rev-vdW-DF2 gives an ordered monolayer of the phosphonic acid C11H23O3P (R-PO(OH)2 → RPO3H* + ½ H2, R = undec-10-enyl) on bare Al(111) surface (4.15 molecules/nm², 2 per cell) (remark: not checked against measurements) a surface work function prior to functionalisation of 4.23 eV.
optB88-vdW on rev-vdW-DF2 geometries gives an ordered monolayer of C6H6O (R-OH → RO* + ½ H2, R = phenyl) on bare Rh(111) surface (3.22 molecules/nm², 1 per cell) (remark: not checked against measurements; noisy by about 0.05 eV) a surface work function prior to functionalisation of 5.47 eV.
BEEF-vdW on rev-vdW-DF2 geometries gives an ordered monolayer of the sulfonic acid C4H10O3S (R-SO3H → RSO3* + H*, R = butyl, H* on a surface anion) on clean (110) facet of RuO₂ (5.1 molecules/nm², 2 per cell) (remark: not checked against measurements; r2SCAN+rVV10's magnetism here may be an artefact) a surface work function prior to functionalisation of 5.78 eV.
optB88-vdW on rev-vdW-DF2 geometries gives an ordered monolayer of the carboxylic acid C3H6O2 (R-COOH → RCOO* + ½ H2, R = ethyl) on bare Pt(111) surface (3.75 molecules/nm², 1 per cell) (remark: not checked against measurements; noisy by about 0.05 eV) a surface work function prior to functionalisation of 6.00 eV.